DFT results

Q: What does DFT (r2SCAN) give for Zn2Ni3As (R-3m)?
A: The direction-averaged Drude plasma frequency is 4.668 eV, the Drude ħω_p (ab-plane component) is 3.415 eV, the Drude plasma energy ħω_p along the c axis is 6.485 eV, the directionally averaged resistivity–mean free path product is 10.71 10⁻¹⁶ Ω m², the resistivity–mean free path product in the basal plane is 16.30 10⁻¹⁶ Ω m² and the ρλ along the c-axis is 6.348 10⁻¹⁶ Ω m².

Q: What does DFT (r2SCAN) give for GaAl2N2P (#156) (remark: doubtful)?
A: The direction-averaged Drude plasma frequency is 1.567 eV, the Drude plasma energy ħω_p along the c axis is 1.147 eV and the ρλ along the c-axis is 243.4 10⁻¹⁶ Ω m².

Task: estimate the DFT (PBEsol) result for ScGa3Al2 (#164) (using the YGa3Al2 cell parameters) (remark: doubtful).
Answer: direction-averaged Drude plasma frequency 4.268 eV, Drude ħω_p (ab-plane component) 4.723 eV, directionally averaged resistivity–mean free path product 24.08 10⁻¹⁶ Ω m² and ρλ along the c-axis 34.13 10⁻¹⁶ Ω m²

Q: What does DFT (PBEsol) give for LaGeAl (#194)?
A: The direction-averaged Drude plasma frequency is 2.337 eV, the Drude ħω_p (ab-plane component) is 2.541 eV, the directionally averaged resistivity–mean free path product is 42.64 10⁻¹⁶ Ω m², the resistivity–mean free path product in the basal plane is 37.30 10⁻¹⁶ Ω m² and the ρλ along the c-axis is 59.77 10⁻¹⁶ Ω m².

Q: What does DFT (PBEsol) give for RhLiCu4 (#216)?
A: The direction-averaged Drude plasma frequency is 3.856 eV, the directionally averaged resistivity–mean free path product is 14.63 10⁻¹⁶ Ω m², the polycrystalline Poisson's ratio ν (Hill average) is 0.298, the polycrystalline P-wave velocity is 5.276 km/s, the speed of sound (shear waves, polycrystal) is 2.832 km/s and the θD from the mean sound velocity is 407.5 K.

Q: What does DFT (PBEsol) give for ZrRuCoGa (#216) (remark: doubtful)?
A: The direction-averaged Drude plasma frequency is 1.572 eV.

Task: estimate the DFT (PBEsol) result for MgLaNiSi2 (#119) (remark: doubtful).
Answer: direction-averaged Drude plasma frequency 3.592 eV and Drude ħω_p (ab-plane component) 3.805 eV

Task: estimate the DFT (PBEsol) result for SrAgSn3 (#107).
Answer: direction-averaged Drude plasma frequency 4.911 eV, Drude ħω_p (ab-plane component) 5.812 eV, Drude plasma energy ħω_p along the c axis 2.188 eV, directionally averaged resistivity–mean free path product 20.62 10⁻¹⁶ Ω m², resistivity–mean free path product in the basal plane 15.16 10⁻¹⁶ Ω m² and ρλ along the c-axis 73.78 10⁻¹⁶ Ω m²